First-principles data

B_C + H near the 4H-SiC/SiO2 interface (polar faces), 1.3 Å into the 4H-SiC from interface 1, the Si face, (0001), of 4H-SiC against SiO2 by TASK (remark: one site in one model; shallow levels aren't counted; its depth differs with its charge) => stable charge state across the 4H-SiC band gap 0.00 e